Formula; Symmetry; System; Theory; Remark; Result
LaGa3; C2/m; (001) surface, 13.9 Å film; HSE06; -; theoretical E_gap 0.00 eV
CsVS3; -; (100) film, about 10 Å thick (on the ordered crystal's own axes); PBEsol; -; EA 4.09 eV
Zn4ZrY; F-43m; neutral Zr vacancy defect (Vac_Zr), 24-atom simulation cell, with respect to the elemental phases; PET-OMat-S (machine-learned potential); -; E_f 0.69 eV
VTiO4; Pmc2_1; neutral Ti vacancy defect (Va_Ti), 24-atom host supercell; PBEsol; -; "average DOS within approximately ±0.4 eV of the Fermi level 0.009 states/eV per atom; net spin magnetic moment per cell 0.000 Bohr magnetons; maximum local spin moment 0.000 Bohr magnetons"
Pd2CoFe; I4/mmm; -; PET-OMat-S (machine-learned potential); -; "stiffness matrix element C44 100.7 GPa; Poisson's ratio νH in the Hill approximation 0.281; polycrystalline P-wave velocity 4.997 km/s; transverse sound velocity vt of the polycrystalline aggregate 2.757 km/s; θD from elastic constants 383.7 K"
IrFeTiHf (110) surface; F-43m; 8.8 Å slab; r²SCAN; doubtful: it includes the strain energy of another functional's geometry; surface energy 2.19 J m-2
Cu2Sb-type MnAlGe; P4/nmm; Ru substituting for Mn, 1 in 8; PBEsol; -; substitution energy E_sub -0.29 eV
4Hb-TaSe2; -; Sc incorporated on the Ta sublattice (Sc_Ta) (site 1 of 2), 1 out of 16; HISS; doubtful: the cells may differ in a second way, such as a distortion that only some of them made, so their differences needn't come from the stated change; average DOS within approximately ±0.4 eV of the Fermi level 0.360 states/eV per atom
ScZrIn; I4mm; -; HSE06; -; theoretical E_gap 0.00 eV
MoRu; C2; (100) surface, 14.0 Å film; r²SCAN; -; surface energy 2.85 J m-2
Cu3InO2 (010) surface; Cmce; 11.0 Å slab; HSE06; doubtful: it includes the strain energy of another functional's geometry; surface energy 0.11 J m-2
AlAgRuTi; I-4m2; neutral Ru-on-Ag antisite (Ru_Ag), 36-atom simulation cell, with respect to the elemental phases; r²SCAN; -; E_f -2.02 eV
PbTaSeS; C2/m; -; MACE-MPA-0 (machine-learned potential); -; volume per atom 23.6 A^3/atom
AgIrMo5Ti; Pmm2; Pt incorporated on the Ag sublattice (Pt_Ag), 1 out of 4; HSE06; -; average DOS within approximately ±0.4 eV of the Fermi level 0.717 states/eV per atom
Ni4Rh; I4/m; -; HSE06; -; net spin moment 0.84 μB per atom
Sc4Mg5Ca; P4/mmm; neutral Mg vacancy defect (Vac_Mg) (site 3 of 3), 40-atom simulation cell, with respect to the elemental phases; HSE06; doubtful: it includes the strain energy of another functional's geometry; E_f 1.87 eV